| Compound | Space group | Theory | Result |
|---|---|---|---|
| Mo1 Ta2 Ti4 | P-1, #2 | r2SCAN | wavelength of the reflectance dip 430 nm; R at the reflectance dip 48 % |
| C1 Ga1 Hf3 | Cmcm, #63 | r2SCAN | reflectance at a wavelength of 450 nm 40 %; reflectance at a wavelength of 550 nm 46 %; reflectance at a wavelength of 633 nm 45 %; reflectance at a wavelength of 650 nm 45 % |
| indium antimonate | Cmmm, #65 | r2SCAN | average QTAIM atomic volume of In 11.2 Å3; average QTAIM atomic volume of Sb 9.3 Å3; average QTAIM atomic volume of O 13.3 Å3 |
| O6 Rb1 V1 W1 | P312, #149 | r2SCAN | number of electrons in occupied 2p states per O atom 4.8; mean energy of the filled oxygen 2p states measured from the valence band edge -2.25 eV |
| Ru4Ga3Al | Pmmm | r2SCAN | reflectance at a wavelength of 450 nm 43 %; reflectance at a wavelength of 550 nm 26 %; reflectance at a wavelength of 633 nm 37 %; reflectance at a wavelength of 650 nm 47 % |
| Au1 Ba1 Sc1 Se3 | Cmcm, #63 | HSE06 | calculated minimum direct band gap 1.77 eV; calculated band gap in the presence of spin-orbit coupling 1.54 eV; calculated E_g^dir (with SOC) 1.74 eV |
| Ni2 Sb2 Sm1 | P4/nmm, #129 | r2SCAN | Sm 5d partial density of states at the Fermi level per eV per Sm atom 0.43; Ni 3d partial density of states at the Fermi level per eV per Ni atom 0.44; Sb 5s partial density of states at the Fermi level per eV per Sb atom 0.031; Sb 5p partial density of states at the Fermi level per eV per Sb atom 0.24 |
| Cr1 Cs1 Li1 Te3 | P21/m, #11 | r2SCAN+rVV10 | calculated band gap 0.00 eV |